{"compound": "baddeleyite (ZrO2)", "system": "Sc-Sc pair (Sc_{Zr}–Sc_{Zr}), charge -1, spin 1/2, about C1 symmetry, nucleus: O with 2 Sc at 2.15 to 2.19 Å and 1 Zr at 2.24 Å, with the most spin", "method": "HSE", "remark": "this charge is never the stable one", "isotropic ¹⁷O hyperfine coupling a [MHz]": -42.8, "axial ¹⁷O hyperfine coupling b (A∥ = a + 2b) [MHz]": -127, "quadrupole coupling eQVzz/h of ¹⁷O [MHz]": -15.4, "field-gradient asymmetry η": 0.05, "net spin on the atom (in its Voronoi cell) [electrons]": 0.876, "net s spin on the atom (in its PAW sphere) [electrons]": 0.012}
{"compound": "α-Al2O3", "space_group": "R-3c", "system": "C-Ga pair (C_{Al}–Ga_{Al}), charge +3, spin 1, about C1 symmetry, nucleus: O with 3 Al at 1.84 to 2.03 Å, 2.81 Å from the atom with the most spin", "method": "DD-PBE0 on HSE06 geometries", "isotropic ¹⁷O hyperfine coupling a [MHz]": -28.5, "axial ¹⁷O hyperfine coupling b (A∥ = a + 2b) [MHz]": -59.4, "quadrupole coupling eQVzz/h of ¹⁷O [MHz]": -12.4, "net spin on the atom (in its Voronoi cell) [electrons]": 0.759}
{"compound": "hexagonal La2O3", "space_group": "P-3m1", "system": "Hf-vacancy pair (Hf_{La}–V_{O}), charge -3, spin 1, on the O site with 4 La at a mean 2.39 Å, about Cs symmetry, nucleus: O with 4 La at 2.35 to 2.48 Å, 5.91 Å from the atom with the most spin", "method": "HSE", "remark": "the ground state is unsure", "isotropic ¹⁷O hyperfine coupling a [MHz]": -3.36, "axial ¹⁷O hyperfine coupling b (A∥ = a + 2b) [MHz]": -0.30, "quadrupole coupling eQVzz/h of ¹⁷O [MHz]": -0.67, "field-gradient asymmetry η": 0.18, "net spin on the atom (in its Voronoi cell) [electrons]": 0.006, "net s spin on the atom (in its PAW sphere) [electrons]": 0.001}
{"compound": "ZrSiO4", "space_group": "I41/amd", "system": "vacancy of O next to a vacancy of O, charge -1, spin 1/2, about C2 symmetry, nucleus: O with 1 Si at 1.61 Å and 2 Zr at 2.21 to 2.24 Å, 2.24 Å from the atom with the most spin, mean of 2 alike", "method": "HSE", "remark": "this charge is never the stable one", "isotropic ¹⁷O hyperfine coupling a [MHz]": 3.86, "axial ¹⁷O hyperfine coupling b (A∥ = a + 2b) [MHz]": -1.77, "net spin on the atom (in its Voronoi cell) [electrons]": 0.033, "net s spin on the atom (in its PAW sphere) [electrons]": -0.001, "net p spin on the atom (in its PAW sphere) [electrons]": 0.003}
{"compound": "monoclinic HfO2", "space_group": "P21/c", "system": "Mg on Hf's site next to W on Hf's site, charge -2, spin 1, about C1 symmetry, nucleus: O with 1 Hf at 1.99 Å, 1 W at 2.00 Å and 1 Mg at 2.03 Å, 2.0 Å from the atom with the most spin", "method": "PBEsol on HSE06 geometries", "isotropic ¹⁷O hyperfine coupling a [MHz]": -0.09, "axial ¹⁷O hyperfine coupling b (A∥ = a + 2b) [MHz]": -2.05, "quadrupole coupling eQVzz/h of ¹⁷O [MHz]": -2.25, "net spin on the atom (in its Voronoi cell) [electrons]": 0.053}
{"compound": "alpha-quartz SiO2", "space_group": "P3221", "system": "Zr on Si's site next to interstitial K, charge 0, spin 1/2, about C1 symmetry, nucleus: O with 1 Si at 1.58 Å, 1 Zr at 2.02 Å and 1 K at 2.58 Å, 2.02 Å from the atom with the most spin", "method": "PBEsol on HSE06 geometries", "remark": "this charge is never the stable one", "isotropic ¹⁷O hyperfine coupling a [MHz]": -15.5, "axial ¹⁷O hyperfine coupling b (A∥ = a + 2b) [MHz]": -1.56, "quadrupole coupling eQVzz/h of ¹⁷O [MHz]": -2.98, "net spin on the atom (in its Voronoi cell) [electrons]": 0.043}
{"compound": "MgO", "space_group": "Fm-3m", "system": "Ga on Mg's site next to a vacancy of Mg, charge +2, spin 3/2, about C2v symmetry, nucleus: O with 6 Mg at 2.08 to 2.14 Å, 2.95 Å from the atom with the most spin, mean of 4 alike", "method": "PBEsol on HSE06 geometries", "isotropic ¹⁷O hyperfine coupling a [MHz]": -0.21, "axial ¹⁷O hyperfine coupling b (A∥ = a + 2b) [MHz]": -1.67, "quadrupole coupling eQVzz/h of ¹⁷O [MHz]": -0.47, "net spin on the atom (in its Voronoi cell) [electrons]": 0.035}
{"compound": "β-Ga2O3", "system": "Li replacing Ga, charge +1, spin 3/2, on the Ga site with 4 O at a mean 1.84 Å, about Cs symmetry, nucleus: O with 1 Li at 1.93 Å and 2 Ga at 2.03 Å, with the most spin", "method": "DD-PBE0 on HSE06 geometries", "remark": "the ground state is unsure", "isotropic ¹⁷O hyperfine coupling a [MHz]": -16.9, "axial ¹⁷O hyperfine coupling b (A∥ = a + 2b) [MHz]": -45.0, "quadrupole coupling eQVzz/h of ¹⁷O [MHz]": -14.9, "net spin on the atom (in its Voronoi cell) [electrons]": 0.934}